Computed values

ordered Mg₀.₅Zn₀.₃₇₅Cd₀.₁₂₅Te (C2) / r²SCAN+D3(BJ) (remark: doubtful: it includes the strain energy of another functional's geometry) / energy of mixing from MgZnTe2 and MgCdTe2 in the I-42d structure: 2.997 meV/atom